DFT results

- Ge2Bi2SeSTe3 in Cm: DFT-PBEsol (remark: doubtful: the cell and its end members may not have kept one structure) mixing energy relative to Ge2Bi2Se2Te3 and Ge2Bi2S2Te3 in the Cm structure 2.477 meV atom⁻¹